Relaxed structures from a DFT study of a free-standing (110) film of 8 cation layers cut from monoclinic (P21/c) ZrO2; with 1 HF taken up on each face per 39 Å² cell

They can include metastable forms, forms that only their symmetry keeps from distorting, and reference structures, such as a clean host or a free molecule. Many lattices were held, and may come from another functional. Learned potentials proposed many of the starting structures, and made any amorphous part.

A film (2 F, 2 H, 32 O and 16 Zr atoms), relaxed in r2SCAN+rVV10:
52
Lattice="5.2913 0 0 -0.8144 7.2829 0 0 0 30.4" pbc="T T F"
F 4.325 4.069 7.014
H 2.633 1.975 7.795
O 3.184 2.063 8.582
O 0.479 1.966 8.787
O 2.119 6.519 8.823
Zr 4.685 3.761 8.892
Zr 4.565 0.309 9.237
O -0.561 5.828 9.252
O 1.138 4.072 10.008
Zr 1.921 2.231 10.403
Zr 1.18 6.08 10.501
O 3.723 3.401 10.666
O 0.719 0.499 10.875
O 3.38 0.567 10.928
O 2.405 5.601 12.229
O -0.254 5.498 12.319
O 1.906 2.719 12.395
Zr 4.644 0.007 12.574
Zr 3.744 3.851 12.707
O 4.584 2.017 13.067
O 1.132 0.298 13.723
Zr 1.159 5.722 14.014
Zr 1.091 2.296 14.245
O 2.953 6.893 14.365
O 2.519 4.006 14.497
O -0.132 4.067 14.465
O 2.385 1.832 15.896
O 5.028 1.762 15.963
O 1.119 6.212 16.028
Zr 3.789 3.542 16.192
Zr 3.732 0.102 16.358
O 3.769 5.544 16.686
O 0.295 3.821 17.363
Zr 1.166 1.986 17.701
Zr 0.267 5.82 17.83
O 2.932 3.162 18.02
O 2.513 0.242 18.134
O 5.14 0.309 18.116
O 4.182 5.296 19.541
O 1.537 5.389 19.534
O 1.154 2.31 19.701
Zr 2.997 7.082 19.808
Zr 2.851 3.598 20.102
O 3.74 1.752 20.411
O -0.63 7.278 21.147
Zr 0.262 5.419 21.182
Zr 0.198 2.151 21.539
O 1.533 3.787 21.685
O 4.293 3.885 21.655
O 2.019 6.608 21.681
H 2.28 7.036 22.501
F 0.426 1.6 23.386
